PBEsol gives ordered InP$_{0.5}$Sb$_{0.5}$ (P3m1) a density of electronic states g(E) within roughly 0.2 eV on either side of the Fermi level of 0.052 states/eV per atom, a VRH shear modulus G of 23.09 GPa, a Young's modulus (Voigt–Reuss–Hill average) of 60.53 GPa, a C11 of 84.77 GPa, a C12 of 40.60 GPa and a C13 of 30.81 GPa. r2SCAN+rVV10 gives C$_2$GePb$_3$ (P3m1) a density of electronic states g(E) within roughly 0.4 eV on either side of the Fermi level of 0.217 states/eV per atom. HSE06@PBE predicts that SrLaGaO4 (I4mm) has a calculated band-gap energy of 5.24 eV. HSE06@PBE gives Hf$_2$S$_6$Zr (R$\bar{3}$) a calculated band-gap energy of 1.72 eV. PBE predicts that the (111) surface plane of alpha-lithium oxide (8.0 Å film) has an average distance from each atom to its closest neighbor of 1.998 Å, a slab thickness between the outermost nuclei of 6.622 Å and a shortest nearest-neighbor distance of 1.989 Å. EAM (force field) predicts that Co2NiCu (I4/mmm) has a VRH shear modulus G of 68.57 GPa, a Young's modulus (Voigt–Reuss–Hill average) of 181.1 GPa, a C11 of 217.4 GPa, a C12 of 146.0 GPa, a C13 of 143.4 GPa and a C33 of 213.8 GPa. PBE predicts that B$_4$Co$_4$Ni$_3$Pt (Amm2) has a maximum local spin moment of 0.975 μ_B. PET-OMat-S (machine-learned potential) predicts that substitutional Ir on the Pt site in FeNi$_4$Pd$_2$Pt (P4mm) (1 in 4) has a substitution energy of 0.64 eV.